Formula  Case  Functional  Remark  Result
O vacancy whose neighbors include 2 N in place of 2 O, near the interface of a-Al2O3 on a-InGaZnO4  depth in a-Al2O3 = 1.2 Å, relative to interface 1  TASK  one site in one model; a metastable level in HSE06; the glass itself may hold the carrier; includes a wider rearrangement of the stack; the same calculation in HSE06 missed its lab check  +1/0 CTL referenced to the VBM of amorphous InGaZnO4 0.41 eV
interstitial O near the a-SiO2/a-InGaZnO4 interface  depth 6.2 Å in a-InGaZnO4 from interface 2, coordination: 1 In + 1 O + 1 Zn (q = +2), 2 Ga + 1 In + 1 Zn (q = -2)  hybrid DFT (HSE06)  one site in one model; the glass itself may hold the carrier; includes a wider rearrangement of the stack; the defect moves or rebonds away from this site; not converged with the cell's size; its depth differs with its charge; this method missed its lab check  0/-2 CTL referenced to the VBM of amorphous InGaZnO4 1.94 eV; (0/-2) charge transition level below the CBM of amorphous InGaZnO4 0.68 eV; 0/-2 CTL referenced to the VBM of amorphous SiO2 3.12 eV; (0/-2) charge transition level below the CBM of amorphous SiO2 4.35 eV